When Hf6Al2O (Fm-3m) is calculated with r²SCAN, the net moment is 0.00 μB per atom.